Task: estimate the LAK on r2SCAN geometries result for an O atom (bonded to 2 In and 1 Zn at 1.93 to 2.14 Å) in amorphous InGaZnO₄ cooled from the melt at 3 K/ps (undefected host, quenched structure no. 5) (remark: such values missed their lab check; a learned potential made the glass).
Answer: C_Q(¹⁷O) 3.84 MHz